intermetallic MoSn2 in No. 70 was studied in SevenNet-0 (machine-learned potential), where its bulk elastic modulus equals 108 GPa.
YAlSi2 in P-3m1 was studied in DFT (PBEsol), where its bulk elastic modulus equals 86 GPa.
VFe5Al2 in R-3m was studied in MACE-MPA-0 (machine-learned potential), where its bulk elastic modulus equals 192 GPa.
Y2SnC in P63/mmc was studied in HSE06 hybrid DFT, where its bulk elastic modulus equals 85 GPa.